SiMe2(NMe2)2 adsorbed on bare hexagonal La2O3(0001), molecular adsorption, coverage 0.83 nm⁻²; r²SCAN+rVV10; shortest N(adsorbate)-La(surface) bond length: 2.61 Å; shortest Si(adsorbate)-O(surface) bond length: 1.71 Å; largest Si-N bond length change upon adsorption: 0.265 Å; largest Si-C bond length change upon adsorption: 0.028 Å; largest C-N bond length change upon adsorption: 0.012 Å